tetragonal (P42/nmc) Hf0.5Zr0.5O2 with La on 6.25% of the cation sites, Al on 6.25% of the cation sites and compensating vacancies on 3.12% of the O sites, stress-free, one quasi-random Hf14Zr14La2Al2O62 cell
functional: DFT-r2SCAN
remark: the same calculation in r2SCAN+rVV10 missed its lab check; the tetragonal cell is distorted, and is tetragonal only on average
mean static dielectric constant at fixed strain: 30.4
ε_min^S (static, smallest principal value): 25.3
intermediate principal static dielectric constant (strain-clamped): 31.9
highest principal component of the static clamped-strain permittivity: 34.0

perovskite polymorph of NaTaO3, (001) film at -3% biaxial strain, space group Pna21, pseudocubic axes a ≤ b, single domain at 0 K and fixed strain
functional: DFT-PBEsol
remark: the same calculation in r2SCAN+rVV10 missed its lab check; the cell is polar, so this may be a frozen ferroelectric's response; the soft mode is very sensitive to the pseudopotentials
average static dielectric constant: 67.5
static relative permittivity along the film normal: 92.1
εs along a: 55.1
static εr along b: 55.1
static permittivity parallel to the c axis: 92.1

tetragonal Hf0.5Zr0.5O2 (P42/nmc) with cation sites 6.25% occupied by Sc and O sites 1.56% vacant for compensation and 3.12% vacant uncompensated, σ = 0, single SQS configuration, Hf15Zr15Sc2O61
functional: DFT-r2SCAN
remark: the same calculation in r2SCAN+rVV10 missed its lab check; the tetragonal cell is distorted, and is tetragonal only on average
mean static dielectric constant at fixed strain: 48.8
ε_min^S (static, smallest principal value): 20.0
intermediate principal static dielectric constant (strain-clamped): 44.1
highest principal component of the static clamped-strain permittivity: 82.2

monoclinic P21/c ZrO2 with 3.12% cation-site Ba doping and 1.56% of O sites vacant for charge compensation, epitaxial constraint: polar phase (001), biaxial strain +1%, orientation of lowest energy for this phase, 1 SQS, Zr31BaO63
functional: DFT (LDA)
remark: not checked against measurements
mean static dielectric constant at fixed strain: 20.4
clamped out-of-plane static dielectric constant with the long axis normal to the film and the 2-fold axis in-plane: 16.9
mean high-frequency relative permittivity: 5.30
ε_min^S (static, smallest principal value): 16.6
intermediate principal static dielectric constant (strain-clamped): 22.1
highest principal component of the static clamped-strain permittivity: 22.5

HfO2:Ca (Pca2₁, 3.12% cation-site substitution, 1.56% of O sites vacant for charge balance), σ = 0, single SQS configuration, Hf31CaO63
functional: DFT-HSE06
mean static dielectric constant at fixed strain: 20.8
static dielectric tensor component ε11 at fixed strain, with 1 along the long axis a: 18.4
ε22(0), electronic plus ionic, at fixed strain: 22.0
polar-axis (c) static dielectric constant, strain-clamped: 21.9

polar orthorhombic (Pca21) ZrO2 with Y on 6.25% of the cation sites and Ta on 6.25% of the cation sites, stress-free, one quasi-random Zr28Y2Ta2O64 cell
functional: DFT-PBEsol
mean static dielectric constant at fixed strain: 26.7
static dielectric tensor component ε11 at fixed strain, with 1 along the long axis a: 23.0
ε22(0), electronic plus ionic, at fixed strain: 29.5
polar-axis (c) static dielectric constant, strain-clamped: 27.7

La/Ta co-doped tetragonal Hf0.5Zr0.5O2 (P42/nmc) with 6.25% La and 6.25% Ta on the cation sites, σ = 0, single SQS configuration, Hf14Zr14La2Ta2O64
functional: DFT-PBEsol
remark: the same calculation in r2SCAN+rVV10 missed its lab check
mean static dielectric constant at fixed strain: 60.3
ε_min^S (static, smallest principal value): 23.7
intermediate principal static dielectric constant (strain-clamped): 77.9
highest principal component of the static clamped-strain permittivity: 79.4

tetragonal (P42/nmc) ZrO2 with La on 12.5% of the cation sites, Ce on 6.25% of the cation sites and compensating vacancies on 3.12% of the O sites, stress-free, one quasi-random Zr26La4Ce2O62 cell
functional: DFT-HSE06
remark: the same calculation in r2SCAN+rVV10 missed its lab check; the tetragonal cell is distorted, and is tetragonal only on average
mean static dielectric constant at fixed strain: 41.0
ε_min^S (static, smallest principal value): 27.0
intermediate principal static dielectric constant (strain-clamped): 33.4
highest principal component of the static clamped-strain permittivity: 62.6

tetragonal ZrO2:Si (P42/nmc, Si at 6.25% of cations), epitaxial constraint: polar phase (111), biaxial strain -1%, orientation of lowest energy for this phase, 1 SQS, Zr30Si2O64
functional: DFT (LDA)
remark: the same calculation in r2SCAN+rVV10 missed its lab check; functionals disagree widely
mean static dielectric constant at fixed strain: 38.8
static permittivity normal to the film at fixed strain, with its fourfold axis at about 55° to the film's normal: 41.3
ε_min^S (static, smallest principal value): 21.0
intermediate principal static dielectric constant (strain-clamped): 41.6
highest principal component of the static clamped-strain permittivity: 53.9

tetragonal (P42/nmc) ZrO2 with Y on 6.25% of the cation sites and compensating vacancies on 1.56% of the O sites, clamped to the polar phase's (001) plane at -1% biaxial strain, in its own lowest orientation, one quasi-random Zr30Y2O63 cell
functional: DFT (LDA)
remark: the same calculation in r2SCAN+rVV10 missed its lab check
mean static dielectric constant at fixed strain: 35.9
strain-clamped static relative permittivity normal to the film, fourfold axis perpendicular to the film normal: 43.6
ε_min^S (static, smallest principal value): 22.2
intermediate principal static dielectric constant (strain-clamped): 40.6
highest principal component of the static clamped-strain permittivity: 45.0

monoclinic P21/c HfO2 with 6.25% cation-site Mg doping and 3.12% of O sites vacant for charge compensation, epitaxial constraint: polar phase (111), biaxial strain +2%, orientation of lowest energy for this phase, 1 SQS, Hf30Mg2O62
functional: DFT-PBEsol
remark: not checked against measurements
mean static dielectric constant at fixed strain: 19.3
ε⊥ at constant strain (long axis ≈55°, twofold axis ≈55° to the film normal, normal within the obtuse monoclinic angle): 18.8
mean high-frequency relative permittivity: 4.94
ε_min^S (static, smallest principal value): 16.2
intermediate principal static dielectric constant (strain-clamped): 19.5
highest principal component of the static clamped-strain permittivity: 22.1

titanium-doped ZrO2, monoclinic P21/c polymorph, 6.25% cation-site doping, epitaxial constraint: polar phase (001), biaxial strain -2%, orientation of lowest energy for this phase, 1 SQS, Zr30Ti2O64
functional: r2SCAN+rVV10
remark: not checked against measurements
mean static dielectric constant at fixed strain: 20.1
clamped out-of-plane static dielectric constant with the long axis normal to the film and the 2-fold axis in-plane: 16.6
mean high-frequency relative permittivity: 5.03
ε_min^S (static, smallest principal value): 16.3
intermediate principal static dielectric constant (strain-clamped): 21.5
highest principal component of the static clamped-strain permittivity: 22.5

perovskite polymorph of LaScO3, (001) epilayer, biaxial strain +3%, SG P21/m, pseudocubic a ≤ b, single domain, T = 0 K, const. strain
functional: DFT-PBEsol
remark: not checked against measurements
average static dielectric constant: 39.4
static relative permittivity along the film normal: 29.2
εs along a: 43.9
static εr along b: 45.2
static permittivity parallel to the c axis: 29.1

monoclinic P21/c ZrO2 with 6.25% cation-site Ag doping and 4.69% of O sites vacant for charge compensation, σ = 0, single SQS configuration, Zr30Ag2O61
functional: DFT-PBEsol
mean static dielectric constant at fixed strain: 20.0
ε_min^S (static, smallest principal value): 17.0
intermediate principal static dielectric constant (strain-clamped): 20.9
highest principal component of the static clamped-strain permittivity: 22.0

silicon-doped ZrO2, monoclinic P21/c polymorph, 3.12% cation-site doping, σ = 0, single SQS configuration, Zr31SiO64
functional: DFT-PBEsol
mean static dielectric constant at fixed strain: 20.1
ε_min^S (static, smallest principal value): 16.9
intermediate principal static dielectric constant (strain-clamped): 20.6
highest principal component of the static clamped-strain permittivity: 22.8